the (100) Ga$_2$STe$_2$ surface [Imm2] (12.3 Å slab) was studied in HSE06, where its surface energy equals 0.3 J/m². Ca$_2$RuGa$_3$ [P6$_3$/mmc] was studied in PET-OMAD-S (machine-learned potential), where its bulk modulus equals 69 GPa. Within r2SCAN, the (110) surface of TiWCr2N2 [P4mm] (6.2 Å film) is found to have a mean distance to the nearest neighbour of 1.996 Å, a distance between the film's outermost nuclei of 4.539 Å and a shortest distance between two atoms of 1.930 Å. Within LDA, the (001) SrIrSi surface [P2$_1$3] (12.9 Å slab) (remark: doubtful: it includes the strain energy of another functional's geometry) is found to have a surface energy of 1.3 J/m². Within r2SCAN, the point defect $\mathrm{Cl_{Se}}$ (4-fold site) in Sr$_2$SnSe$_4$ [Ama2] (1 out of 16) is found to have a lattice constant a of 10.44 Å, a lattice constant b of 10.93 Å, a lattice constant c of 7.548 Å, a mean distance from the doped site to its nearest neighbour of 2.827 Å and a change in volume per atom of -0.379 %. TiV5Co5Ir [Cm] was studied in PBEsol, where its volume equals 12 Å³ per atom. Within PBEsol, tetragonal Heusler MnRh$_2$Sb is found to have a density of states within about 0.4 eV of the Fermi level of 0.460 states/eV per atom, a spin polarisation near the Fermi level of 7.61 % and a largest spin moment on one atom of 3.663 μB. ZrNbVGe6 [P2] was studied in HSE12s, where its theoretical band gap equals 0.0 eV. Within LDA, the point defect $\mathrm{Vac_{Ga}}^{0}$ (next to 1 N) in Ga$_3$N$_2$P [P3m1] (supercell size: 24 atoms) is found to have a density of states within about 0.4 eV of the Fermi level of 0.183 states/eV per atom. The point defect $\mathrm{Vac_{O}}^{0}$ in BaAu$_2$O$_2$ [I4$_1$/amd] (supercell size: 30 atoms, reference: pure elements) was studied in SevenNet-l3i5 (machine-learned potential), where its defect formation energy equals 1.9 eV. Within PBEsol, the point defect $\mathrm{Vac_{Sn}}^{0}$ in MgGa$_2$SnO$_6$ [P$\bar{3}$m1] (supercell size: 40 atoms) (remark: doubtful: the moment doesn't fit the electron count, so bands are partly filled on this k-mesh) is found to have a net spin moment of the cell of 3.107 μB and a largest spin moment on one atom of 0.432 μB. Within MS-PBEl, a (010)-oriented slab of TiIr (thickness ≈ 8 Å, indexed as {110} in the underlying tetragonal cell, Ni substituted for the outermost Ir) is found to have a density of states within about 0.2 eV of the Fermi level of 1.411 states/eV per atom. Pd substituting for Ni in Ni3In [P63/mmc] (1 in 18) was studied in r2SCAN+rVV10 (remark: doubtful: it includes the strain energy of another functional's geometry), where its substitution energy equals -0.3 eV. the (100) LaAu$_2$Ag$_2$ surface [I4/mmm] (4.0 Å slab) was studied in r2SCAN, where its surface energy equals 1.1 J/m². The point defect $\mathrm{Co_{Cu}}$ in FeCu$_2$Al$_4$ [I4/mmm] (with 25% cobalt) was studied in HSEsol, where its density of states within about 0.4 eV of the Fermi level equals 0.233 states/eV per atom, its spin polarisation near the Fermi level equals -23.91 %, its net spin moment of the cell equals 4.604 μB and its largest spin moment on one atom equals 2.006 μB. Within r2SCAN, the (100) surface of Ca3Ag2Zn [Cmmm] (7.7 Å film) is found to have a density of states within about 0.2 eV of the Fermi level of 0.852 states/eV per atom.